Simulation summary

formula & system & functional & remark & result \\
\hline
reaction N2H4* → 2 NH2* on Ir(111) precovered with 1.2 (EtCp) per nm² & lateral cell area: 1.61 nm² & RPBE//rev-vdW-DF2 & - & activation barrier from the adsorbed reactant 0.42 eV; reverse activation barrier from the separately adsorbed products 1.26 eV \\
surface reaction N2O_ads → N2_ads + O_ads on Rh(111) with 3.0 × 10¹⁴ cm⁻² of preadsorbed PF3 & lateral cell area: 1.01 nm² & optB88-vdW//rev-vdW-DF2 & the same calculation in rev-vdW-DF2 missed its lab check on clean surfaces' barriers & activation barrier from the adsorbed reactant 0.04 eV; reverse activation barrier from the separately adsorbed products 2.69 eV; energy of the transition state relative to the gas-phase reactant -0.52 eV; energy of the transition state less that on the clean surface, both relative to the gas -0.05 eV \\